Computed values

[a learned potential, quasi-harmonic to first order, on a structure that the potential relaxed and DFT didn't] Ni₄MgCa (F4̄3m): thermal expansion along c at 300 K by a learned potential = 13.5 10⁻⁶/K
[a learned potential, quasi-harmonic to first order, on a structure that the potential relaxed and DFT didn't] Al₄CaAs₄ (P3̄m1): thermal expansion along c at 300 K by a learned potential = 7.1 10⁻⁶/K
[a learned potential, quasi-harmonic to first order, on a structure that the potential relaxed and DFT didn't] SiB2S3 (Im-3): thermal expansion along c at 300 K by a learned potential = 1.1 10⁻⁶/K
[a learned potential, quasi-harmonic to first order, on a structure that the potential relaxed and DFT didn't] Co₂MnLu (Fm3̄m): thermal expansion along c at 300 K by a learned potential = 15.4 10⁻⁶/K